Calculated properties

[DD-PBE0 on HSE06 geometries] monoclinic HfO2 (P21/c), Mg on Hf's site next to a vacancy of O, charge -1, spin 1/2, on the O site with 3 Hf at a mean 2.08 Å, about C1 symmetry, nucleus: Hf with 6 O at 2.04 to 2.23 Å, 3.39 Å from the atom with the most spin (remark: hardly checked against measurements for such a metal; the orbital term is left out, and may be large; the isotropic part lacks core polarization): isotropic hyperfine coupling constant of ¹⁷⁷Hf = 123 MHz, ¹⁷⁷Hf dipolar HFC A_dip (A∥ = A_iso + 2A_dip) = 10.8 MHz